Q: What does hybrid DFT (HSE06) give for a pair made of Hf-site Sc and an O-site vacancy in o-HfO2 in Pca21 (charge +2, spin 1/2, on the O site with 3 Hf at a mean 2.10 Å, about C1 symmetry, nucleus: O with 3 Hf at 2.10 to 2.14 Å, 2.59 Å from the atom with the most spin) (remark: the electron may be partly the host's own)?
A: The oxygen-17 hyperfine interaction tensor eigenvalue closest to zero is -0.12 MHz, the ¹⁷O principal hyperfine coupling constant (middle by magnitude) is -0.36 MHz, the principal component of A(¹⁷O) with the largest absolute value is -19.3 MHz and the core-polarization contribution to the ¹⁷O isotropic hyperfine coupling constant is 5.06 MHz.

Q: What does hybrid DFT (HSE06) give for a pair made of Al-site Y and Al-site Zn in sapphire (Al2O3) (charge +2, spin 3/2, about C1 symmetry, nucleus: O with 3 Al at 1.87 to 2.01 Å, 4.75 Å from the atom with the most spin) (remark: the ground state is unsure)?
A: The oxygen-17 hyperfine interaction tensor eigenvalue closest to zero is 20.9 MHz, the ¹⁷O principal hyperfine coupling constant (middle by magnitude) is 21.0 MHz, the principal component of A(¹⁷O) with the largest absolute value is -86.3 MHz and the core-polarization contribution to the ¹⁷O isotropic hyperfine coupling constant is 30.1 MHz.